[r²SCAN] scandium zirconium zinc oxide (ScZr2ZnO) in P4/mmm, No. 123: Im ε_inter at ħω = 0.5 eV = 45, Im ε_inter at ħω = 0.75 eV = 28, Im ε_inter at ħω = 1 eV = 24, Im ε_inter at ħω = 1.25 eV = 21, Im ε_inter at ħω = 1.5 eV = 20, Im ε_inter at ħω = 2 eV = 19
[HSE06] barium calcium nickel fluoride (Ba2CaNi3F12) in R-3m, No. 166: theoretical E_gap = 6.21 eV
[r²SCAN] ScMnB4 in Pbam: unsigned quadrupole coupling constant (QCC) of Mn = 42.1 MHz, position of the highest-frequency peak in the manganese NQR spectrum = 12.0 MHz
[r²SCAN] titanium molybdenum phosphide (TiMoP) in P-62m, No. 189: CIELAB lightness = 81, redness (a*) = 1, CIE b* = 3, CIELAB chroma = 3
[r²SCAN] intermetallic La2Mg4PdPt in Amm2, No. 38: main component Vzz of the EFG tensor at Pd = 12.9 ×10²¹ V/m², Pd quadrupolar asymmetry parameter ηQ = 0.65, unsigned quadrupole coupling constant (QCC) of Pd = 205 MHz, position of the highest-frequency peak in the palladium NQR spectrum = 57.6 MHz
[r²SCAN] intermetallic Ti4Rh5Zn in P4/mmm, No. 123: Im ε_inter at ħω = 0.5 eV = 66, Im ε_inter at ħω = 0.75 eV = 38, Im ε_inter at ħω = 1 eV = 26, Im ε_inter at ħω = 1.25 eV = 21, Im ε_inter at ħω = 1.5 eV = 18, Im ε_inter at ħω = 2 eV = 15
[r2SCAN+rVV10] SnY4SbTe2 in P2/m, No. 10: unscreened Drude plasma frequency ħω_p = 3.51 eV, smallest principal Drude plasma energy ħω_p = 3.46 eV, lowest plasmon frequency = 15.31 eV, solar absorptance at zero transmittance = 62 %, VLT (10 nm film) = 40 %, width of the hyperbolic region = 0.00 eV
[r²SCAN] palladium indium silicide (Pd2InSi) in Pmmn, No. 59: real relative permittivity (n² − k²) at 633 nm = -1.4, Im(ε) at 633 nm = 15